At the DFT-r2SCAN level, V2Pt [Fmmm] shows a largest local spin moment inside an integration sphere of 0.67 Bohr magnetons.
At the DFT-r2SCAN level, Na3ErTm2S6 [C2/m] (remark: 4f levels left out) shows an energy above the hull (EAH) of 0.0 meV atom⁻¹ and a ρ_calc of 4.83 g/cm3.
According to DFT-r2SCAN, AgCuS [Cmcm] has an elastic stiffness constant C11 of 120 GPa, an elastic stiffness constant C12 of 68.9 GPa, an elastic stiffness constant C13 of 29.3 GPa, an elastic stiffness constant C22 of 103 GPa, an elastic stiffness constant C23 of 22.1 GPa and an elastic stiffness constant C33 of 53.8 GPa.
At the DFT-r2SCAN level, LaYSc [P3m1] shows a Bader partial charge averaged over La sites of -0.13 e, a Bader partial charge averaged over Y sites of 0.36 e and a Bader partial charge averaged over Sc sites of -0.17 e.